Calculated properties

* Ta5Ni2 (I4/mmm): GGA-PBEsol mean density of states in a window of roughly ±0.2 eV centred on E<sub>F</sub> 0.916 states/eV per atom, Hill-averaged shear modulus G<sub>H</sub> 70.85 GPa, Young's modulus (Voigt–Reuss–Hill average) 191.6 GPa, elastic tensor component C<sub>11</sub> 284.8 GPa, elastic tensor component C<sub>12</sub> 189.4 GPa, elastic tensor component C<sub>13</sub> 175.4 GPa
* TaGeSi (Cmmm, orthorhombic): MS0 mean density of states in a window of roughly ±0.2 eV centred on E<sub>F</sub> 0.272 states/eV per atom
* PbO<sub>2</sub> (I4<sub>1</sub>/amd, tetragonal), +3% biaxial strain in the (100) plane, other dimensions held: LDA mean density of states in a window of roughly ±0.2 eV centred on E<sub>F</sub> 0.561 states/eV per atom, strain-induced change in total energy 21.34 meV/atom, mean in-plane stress σ<sub>∥</sub> (positive = tensile) 6.912 GPa
* Al<sub>3</sub>N<sub>2</sub>As (P3m1, trigonal): GGA-PBEsol mean density of states in a window of roughly ±0.2 eV centred on E<sub>F</sub> 0.197 states/eV per atom
* WIrTiAl (F-43m, cubic): LDA (VWN) mean density of states in a window of roughly ±0.2 eV centred on E<sub>F</sub> 1.320 states/eV per atom, average band velocity magnitude at E<sub>F</sub> 2.911 10⁵ m/s, largest single-site spin moment (m<sub>max</sub>) 0.000 μ_B
* Sn<sub>2</sub>Se (P6<sub>3</sub>/mmc, hexagonal): GGA-PBEsol (remark: doubtful) mean density of states in a window of roughly ±0.2 eV centred on E<sub>F</sub> 0.398 states/eV per atom
* V<sub>4</sub>WRu (Cmmm, orthorhombic), -2% biaxial strain in the (001) plane: GGA-PBEsol mean density of states in a window of roughly ±0.2 eV centred on E<sub>F</sub> 0.491 states/eV per atom, strain-induced change in total energy 14.12 meV/atom, mean in-plane stress σ<sub>∥</sub> (positive = tensile) -8.808 GPa
* ZrAgAl (P-6m2, hexagonal), -1.5% uniaxial strain along [0001]: r²SCAN mean density of states in a window of roughly ±0.2 eV centred on E<sub>F</sub> 0.611 states/eV per atom, average band velocity magnitude at E<sub>F</sub> 3.885 10⁵ m/s, strain-induced change in total energy 1.471 meV/atom, axial stress under uniaxial loading (tensile positive) -1.279 GPa
* TmBi<sub>2</sub>O<sub>4</sub>Br (P4/mmm, tetragonal), +0.75% biaxial strain in the (001) plane: HSE mean density of states in a window of roughly ±0.2 eV centred on E<sub>F</sub> 0.390 states/eV per atom, spin polarisation in the vicinity of the Fermi level -100 %, largest single-site spin moment (m<sub>max</sub>) 1.945 μ_B
* Ag<sub>4</sub>Si (I-42m, tetragonal): LDA mean density of states in a window of roughly ±0.2 eV centred on E<sub>F</sub> 0.123 states/eV per atom
* ScCu<sub>2</sub>Ga<sub>4</sub> (R-3m, rhombohedral): HSE12s mean density of states in a window of roughly ±0.2 eV centred on E<sub>F</sub> 0.230 states/eV per atom
* HfTaAl<sub>4</sub> (F-43m, cubic), on the lattice of HfZrAl4: MS-B86bl mean density of states in a window of roughly ±0.2 eV centred on E<sub>F</sub> 0.497 states/eV per atom
* Cr2SiMoC4 (P3m1), on the lattice of Ti2SiMoC4: GGA-PBEsol mean density of states in a window of roughly ±0.2 eV centred on E<sub>F</sub> 0.587 states/eV per atom, spin polarisation in the vicinity of the Fermi level 43.05 %, largest single-site spin moment (m<sub>max</sub>) 1.770 μ_B
* FeMn<sub>4</sub> (I4/m, tetragonal): TM (remark: not the ground state; doubtful) mean density of states in a window of roughly ±0.2 eV centred on E<sub>F</sub> 1.549 states/eV per atom
* Hf<sub>2</sub>NbAg (P4/mmm, tetragonal): r2SCAN-L mean density of states in a window of roughly ±0.2 eV centred on E<sub>F</sub> 1.005 states/eV per atom, average band velocity magnitude at E<sub>F</sub> 3.682 10⁵ m/s
* Y<sub>2</sub>In (P6<sub>3</sub>/mmc, hexagonal), +1.2% uniaxial strain along [1-100]: r2SCAN+SOC mean density of states in a window of roughly ±0.2 eV centred on E<sub>F</sub> 1.272 states/eV per atom, strain-induced change in total energy 0.557 meV/atom, axial stress under uniaxial loading (tensile positive) 0.533 GPa
* ZrNb (P4/nmm, tetragonal): vdW-DF-cx mean density of states in a window of roughly ±0.2 eV centred on E<sub>F</sub> 1.441 states/eV per atom, average band velocity magnitude at E<sub>F</sub> 3.900 10⁵ m/s
* LuZr3In2 (P-3m1): GGA-PBEsol mean density of states in a window of roughly ±0.2 eV centred on E<sub>F</sub> 0.996 states/eV per atom, Hill-averaged shear modulus G<sub>H</sub> 45.86 GPa, Young's modulus (Voigt–Reuss–Hill average) 118.3 GPa, elastic tensor component C<sub>11</sub> 167.3 GPa, elastic tensor component C<sub>12</sub> 90.10 GPa, elastic tensor component C<sub>13</sub> 41.43 GPa
* RuO<sub>2</sub> (P4<sub>2</sub>/mnm, tetragonal), +1.5% uniaxial strain along [100], other dimensions held: r²SCAN mean density of states in a window of roughly ±0.2 eV centred on E<sub>F</sub> 0.523 states/eV per atom, directionally averaged bare plasma frequency 3.394 eV, direction-averaged resistivity scaling figure of merit (ρ<sub>0λ</sub>) 13.78 10⁻¹⁶ Ω m², strain-induced change in total energy 2.385 meV/atom, axial stress under uniaxial loading (tensile positive) 4.833 GPa [observed: unstrained RuO2 (P42/mnm): plasma energy 5.22 eV (Drude term of Drude-Lorentz fit, bulk)]
* MgRh<sub>2</sub>NiC (P4/mmm, tetragonal), -2.4% biaxial strain in the (110) plane: LAK mean density of states in a window of roughly ±0.2 eV centred on E<sub>F</sub> 0.229 states/eV per atom
* Hf<sub>4</sub>AuZn (Cmmm, orthorhombic): r²SCAN mean density of states in a window of roughly ±0.2 eV centred on E<sub>F</sub> 0.483 states/eV per atom
* WPd<sub>2</sub> (Immm, orthorhombic), on the lattice of NbPd2: TM mean density of states in a window of roughly ±0.2 eV centred on E<sub>F</sub> 0.575 states/eV per atom, average band velocity magnitude at E<sub>F</sub> 4.774 10⁵ m/s
* SrPdAl<sub>3</sub> (I4mm, tetragonal): LDA mean density of states in a window of roughly ±0.2 eV centred on E<sub>F</sub> 0.457 states/eV per atom
* D03 Mg<sub>3</sub>Y (Fm-3m, cubic): HSEsol (remark: doubtful: the k-mesh, or the interpolation on it, may be too coarse) mean density of states in a window of roughly ±0.2 eV centred on E<sub>F</sub> 0.372 states/eV per atom, average band velocity magnitude at E<sub>F</sub> 7.845 10⁵ m/s